Computed values

optB88-vdW//r2SCAN+rVV10 predicts that the reaction O-H* + HfCp2Me2 → O-Hf(C5H5)Me2* + CpH (HfCp2Me2 = bis(cyclopentadienyl)dimethylhafnium) on hydroxylated m-ZrO$_2$($\bar{1}$11) surface (4.5 bridging OH/nm²) (cell footprint 1.33 nm²) (remark: not checked against measurements) has a reaction energy (from the separated reactants to the adsorbed products) of -1.31 eV, a reaction energy (from the separated reactants to the separated products) of -0.61 eV, a reaction energy (from the separated reactants to the separated products, with the surface annealed) of -0.78 eV and a desorption energy of the gaseous product of 0.70 eV. LDA predicts that perovskite SrTiO3 ((111) film at 0% biaxial strain, space group P-1, pseudocubic axes a ≤ b ≤ c, single domain at 0 K and fixed strain) (remark: the same calculation in r2SCAN+rVV10 missed its lab check; functionals disagree on whether it's polar; omits the quantum motion that keeps real SrTiO3 non-polar) has a permittivity between fields of ±1 MV/cm (normal to the film) of 262, a polarization induced by 1 MV/cm (normal to the film) of 23.07 μC/cm² and an energy density stored at 1 MV/cm (normal to the film) of 8.97 J/cm³. r2SCAN+rVV10 on rescaled r2SCAN geometries predicts that the O–vacancy complex in hafnium metal (P6$_3$/mmc, #194) (exposed to O$_2$ gas at 1 bar, equilibrium vacancy population, compound formation suppressed) (remark: not checked against measurements; a site further from the vacancy may bind it more; beyond the dilute limit, so only a formal value) has a log10 of the solubility in O atoms per host atom (100 °C) of 43.9, a log10 of the solubility in O atoms per host atom (400 °C) of 22.6 and a log10 of the solubility in O atoms per host atom (800 °C) of 12.8. transition-state theory on ωB97M-V//r2SCAN+rVV10 predicts that the reaction O-H* + Ru(tmm)(CO)3 → O-Ru(CO)3(tmm·H)* (Ru(tmm)(CO)3 = tricarbonyl(trimethylenemethane)ruthenium) at a full inhibitor layer of acetic acid (bound by AcOH + OH* → C2H3O2* + H2O; 3.4 per nm²), less one molecule per cell, on amorphous SiO2 with 4.1 OH per nm² (1.45 nm² cell, gas at 10 Pa) (remark: not checked against measurements; one patch of a glass that a learned potential made; the slab has a lower form; with estimated vibrations) has a Arrhenius activation energy of the reaction from the adsorbed state (250 °C) of 1.33 eV, a log10 of the rate constant of the reaction from the adsorbed state in s⁻¹ (250 °C) of -0.4, a log10 of the reverse rate constant in s⁻¹ (250 °C) of 2.3 and a log10 of the forward rate per site in s⁻¹, ignoring the reverse reaction (250 °C) of -8.2. rev-vdW-DF2 gives the reaction 1/2 IrAl(s) + Al(CH3CH(CH2)CH3)3(g) → 1/2 IrAl3(s) + 21/4 C(s) + 27/4 CH4(g) (remark: this method missed its lab check, putting depositions too far uphill) an electronic reaction energy of -3.01 eV, a reaction free energy with each gas at 1 bar (200 °C) of -6.89 eV, a reaction free energy with each gas at 1 bar (300 °C) of -7.61 eV and a reaction free energy with each gas at 1 bar (400 °C) of -8.30 eV. ωB97X-D3(BJ) gives gaseous TaF2Cl3⁻ (doublet, anion of: trichlorodifluorotantalum) a Ta-F distance (center to ligand) of 1.888 Å, a shortest Ta-Cl distance (center to ligand) of 2.346 Å, a longest Ta-Cl distance (center to ligand) of 2.424 Å, a smallest Cl-Ta-Cl angle of 93 degrees, a largest Cl-Ta-Cl angle of 174 degrees and a smallest Cl-Ta-F angle of 89 degrees. r2SCAN-D4//ωB97X-D3(BJ) predicts that the gas-phase dissociative electron attachment e⁻ + PCl2(OSiMe3) → PCl(OSiMe3) + Cl⁻ (remark: not checked against measurements) has a thermochemical threshold energy at 0 K of -0.08 eV. r2SCAN+rVV10 + SOC predicts that isolated B adatom on an unsupported hBN monolayer (remark: such values missed their lab check) has a transition level above valence band (+1/0) of 1.40 eV, a transition level relative to the vacuum level (+1/0) of -4.64 eV, a transition level above valence band (0/-1) of 3.85 eV and a transition level relative to the vacuum level (0/-1) of -2.19 eV. RPBE gives helium diffusing interstitially in hcp cobalt metal (path: the lowest for long-range travel) a migration barrier of 0.16 eV. r2SCAN+rVV10 predicts that free-standing SnO$_2$(001) (α-PbO$_2$-type parent phase, Pbcn, No. 60, thickness of 5 cation layers) (pristine surface, indexed using lattice parameters 4.7, 5.7 and 5.2 Å) (remark: not checked against measurements) has a spacing between cation layers 1 and 2 (counted from the surface, mean of both faces) of 2.631 Å and a spacing between cation layers 2 and 3 (counted from the surface, mean of both faces) of 2.651 Å. PBE0-D3(BJ)//ωB97X-D3(BJ) predicts that gaseous Ni(CO)4 (name: tetracarbonylnickel) (remark: not checked against measurements; the double hybrid and the other functionals disagree) has a vertical ionization energy of 8.58 eV. harmonic transition-state theory on optB88-vdW//rev-vdW-DF2 predicts that the elementary step CH$_3$C(O)CHC(CH$_2$)O* → CH$_3$CCHC(CH$_2$)O* + O* on CoSi(100) (Co/Si termination, Si precoverage 15.4 nm⁻²) (1.17 nm² of surface per periodic cell) (remark: the same calculation in rev-vdW-DF2 missed its lab check on clean surfaces' barriers; the surface itself rearranges; the layer rearranges into a higher form than its reference, and a lower one may exist) has a log10 of the backward rate constant in s⁻¹ (300 °C, per site at unit coverages) of -0.8. binary-encounter-Bethe (BEB) theory on Hartree-Fock orbitals with an ωB97M-V threshold predicts that gaseous Ga(OMe) (name: methoxogallium) (remark: not checked against measurements) has a total electron-impact ionization cross section at 70 eV of 7.49 Å², a total electron-impact ionization cross section at 100 eV of 7.41 Å², a total electron-impact ionization cross section at 200 eV of 6.14 Å², a total electron-impact ionization cross section at 500 eV of 3.85 Å² and a total electron-impact ionization cross section at 1000 eV of 2.44 Å². optB88-vdW//rev-vdW-DF2 gives CCHCH$_2$CCCHC adsorbed on the Ir(111) surface (remark: the same calculation in rev-vdW-DF2 missed its lab check) a formation energy (against CH4(g) and H2(g)) of 7.23 eV. HSE06 on r2SCAN geometries gives a Zn atom (bonded to 5 O; 3.64 Å from the defect) at an O vacancy holding two H (charge 0; as two H on metals; the missing O was bonded to 3 In and 1 Zn; nearest metals In at 2.1 Å, In at 2.3 Å, Zn at 2.3 Å, In at 2.4 Å and Zn at 2.9 Å) in InGaZnO$_4$ in the amorphous phase (remark: such values missed their lab check; a learned potential made the glass; includes a lasting rearrangement of the glass) a quadrupole coupling C_Q of ⁶⁷Zn of 29.9 MHz. transition-state theory on r2SCAN+rVV10 gives the reaction [C4H10O3P]* + Ru(tmm)(CO)3 → [C4H10O3P]Ru(tmm)(CO)2* + CO (Ru(tmm)(CO)3 = tricarbonyl(trimethylenemethane)ruthenium) at a full inhibitor layer of butylphosphonic acid (bound by BuPO3H2 → PC4H10O3* + ½ H2; 5.4 per nm²) on bare Cu(111) (1.48 nm² cell, gas at 10 Pa) (remark: not checked against measurements; from a constrained structure, not a true saddle; with estimated vibrations) a log10 of the prefactor of the reaction from the adsorbed state in s⁻¹ (250 °C) of 13.0 and a log10 of the rate constant of the reaction from the adsorbed state in s⁻¹ (250 °C) of -41.6. RPBE on rescaled r2SCAN geometries gives a free-standing wire, 0.62 nm across and running along [110], of cobalt disilicide (Fm$\bar{3}$m, #225) (9 atoms/cell, cell formula Co$_3$Si$_6$, 300 K, I ∥ wire axis) (remark: not checked against measurements; functionals differ widely on its moments; the k-mesh may miscount a channel) a ballistic conductance (Fermi level shifted by -0.2 eV) of 2.90 G₀, a ballistic conductance (Fermi level shifted by -0.1 eV) of 2.54 G₀, a ballistic conductance (Fermi level shifted by +0.1 eV) of 3.77 G₀ and a ballistic conductance (Fermi level shifted by +0.2 eV) of 2.76 G₀. r2SCAN predicts that a vacancy of La next to interstitial H in hexagonal La2O3 (P-3m1) (charge -2) (remark: such values missed their lab check) has an initial-state O 1s binding-energy shift from the perfect crystal (one atom 3.8 Å from the defect's centre) of -0.17 eV and an initial-state O 1s binding-energy shift from the perfect crystal (mean over 2 atoms 4.1 Å from the defect's centre) of -0.11 eV. r2SCAN predicts that wurtzite ZnO alloyed with Mg at 25% of cation sites, where Mg-containing and Mg-free basal cation planes alternate (no applied stress or strain, Zn$_{36}$Mg$_{12}$O$_{48}$ cell, mono-domain) (remark: not checked against measurements) has a piezoelectric constant e33 of 1.35 C/m², a piezoelectric constant e31 of -0.62 C/m², a piezoelectric constant e15 of -0.47 C/m² and a piezoelectric constant e31,f of a clamped film of -1.33 C/m². RPBE//rev-vdW-DF2 gives the reaction Hdmap* → dmap* + H* on Ni/Si-terminated NiSi(010) (axes b < a < c) (Hdmap: 1-dimethylamino-2-propanol, dmap: 1-dimethylamino-2-propoxide) an activation barrier from the adsorbed reactant of 0.28 eV and an energy of the transition state relative to the gas-phase reactant of 0.38 eV. transition-state theory with Eckart tunneling on PBE0-D3(BJ)//ωB97X-D3(BJ) predicts that the gas-phase reaction CH3CH2OH + cyclo[CH2SiH2CH2SiH2] → CH3CH2OSiH2CH2SiH2CH3 (second reactant: a molecular model of a carbosilane ring of two Si; surface modeled: a low-k organosilicate) (remark: not checked against measurements) has a log10 of the rate constant in cm³ molecule⁻¹ s⁻¹ (100 °C, high-pressure limit) of -29.0, a log10 of the rate constant in cm³ molecule⁻¹ s⁻¹ (200 °C, high-pressure limit) of -25.9, a log10 of the rate constant in cm³ molecule⁻¹ s⁻¹ (300 °C, high-pressure limit) of -23.9 and a log10 of the rate constant in cm³ molecule⁻¹ s⁻¹ (400 °C, high-pressure limit) of -22.5. RPBE//rev-vdW-DF2 gives the reaction Al(C2H5)2Cl* → Al(C2H5)Cl* + C2H5* on Al/Sc-terminated Al3Sc(111) an activation barrier from the adsorbed reactant of 0.61 eV and an energy of the transition state relative to the gas-phase reactant of 0.09 eV. r2SCAN gives wurtzite AlN with Zn on 6.25% of the cation sites and compensating vacancies on 2.08% of the N sites (stress-free, one quasi-random Al45Zn3N47 cell, uniform polarization reversal through the layered hexagonal structure) (remark: not checked against measurements) a switching barrier of 203.2 meV per formula unit and an energy of the reversed state relative to the start, with the dopants left in place of 2.5 meV per formula unit. PBE0-D3(BJ)//ωB97X-D3(BJ) predicts that the gas-phase abstraction Rh(EtCp)(chd) + H → Rh(cyclo[C(CHCH3)CHCHCHCH])(chd) + H2 (chd: 1,3-cyclohexadiene) (remark: the same calculation in ωB97M-V missed its lab check on activation energies) has an activation enthalpy at 298 K (from separated reactants, doublet path) of 1.4 kJ/mol. r2SCAN+rVV10 predicts that the reaction Hf(NMe2)4 → C8H23HfN4* + H* (by C-H scission, on the surface's metal atoms; Hf(NMe2)4 = tetrakis(dimethylamido)hafnium) at a full inhibitor layer of butanethiol (bound by BuSH → C4H9S* + ½ H2; 5.6 per nm²), less one molecule per cell, on bare TiN(100) (1.78 nm² cell) (remark: not checked against measurements; from a constrained structure, not a true saddle; its electronic state is in doubt; the reference layer relaxed to a lower form) has an activation barrier (from the adsorbed state) of 3.40 eV. HSE06 predicts that wurtzite-type AlN with magnesium substituted on 4.17% and vanadium on 2.08% of the cation sites (0 GPa, Al$_{45}$Mg$_2$VN$_{48}$ quasirandom supercell, single configuration, one polar domain) (remark: not checked against measurements) has an elastic constant C11 of 390 GPa, an elastic constant C12 of 139 GPa, an elastic constant C13 of 111 GPa, an elastic constant C33 of 356 GPa and an elastic constant C44 of 118 GPa. B2GP-PLYP-D3(BJ)//ωB97X-D3(BJ) gives the gas-phase ion-pair formation e⁻ + In(OH)3 → In(OH)2⁺ + OH⁻ + e⁻ (remark: not checked against measurements) a thermochemical threshold energy at 0 K of 9.46 eV. CCSD(T)//ωB97X-D3(BJ) predicts that gaseous Pd(allyl) (name: (allyl)palladium) (remark: not checked against measurements) has a vertical ionization energy of 6.37 eV, an adiabatic ionization energy of 6.24 eV, an adiabatic electron affinity (the anion is rearranged) of 1.09 eV and an anion vertical detachment energy (the anion is rearranged) of 1.37 eV. rev-vdW-DF2 predicts that CHCHC adspecies on the Si termination of tetragonal WSi$_2$(112) has a shortest bond from adsorbate C to surface Si of 1.88 Å, a shortest bond from adsorbate C to surface W of 2.23 Å, a longest C-C bond length within the adsorbate of 1.48 Å and a longest C-H bond length within the adsorbate of 1.10 Å. r2SCAN gives elemental ruthenium (Fm$\bar{3}$m, #225) (under uniaxial tension along [111], all other stress components relaxed) (remark: past the first instability in r2SCAN) a stiffness of the softest long-wavelength acoustic wave (at 5% tensile strain) of 96.2 GPa, a stiffness of the softest long-wavelength acoustic wave (at 10% tensile strain) of 60.3 GPa and a stiffness of the softest long-wavelength acoustic wave (at 15% tensile strain) of 46.1 GPa. r2SCAN gives an O atom (bonded to 2 Ga and 1 Zn at 1.82 to 1.97 Å) in non-crystalline In–Ga–Zn oxide with [In]:[Ga]:[Zn] = 1:2:1 (pristine, quenched model 4) (remark: such values missed their lab check; a learned potential made the glass) a quadrupole coupling C_Q of ¹⁷O of 5.24 MHz and a field-gradient asymmetry η of 0.52. PBEsol predicts that a 2-atom Mg cluster on graphene (lowest form found, unreacted with the surface) (remark: the same calculation in r2SCAN+rVV10 missed its lab check; a cluster changed between flat and heaped in this method) has a binding energy per atom against isolated adatoms (positive if bound) of 0.08 eV, an energy to detach one atom as an isolated adatom of 0.17 eV, an energy per atom relative to the bulk metal of 1.57 eV and a binding energy per atom against free atoms (positive if bound) of 0.14 eV.